## TiMo4Cr3N8 (P3m1), at 4 GPa
r2SCAN results
DOS within ~0.4 eV of EF: 0.528 states/eV per atom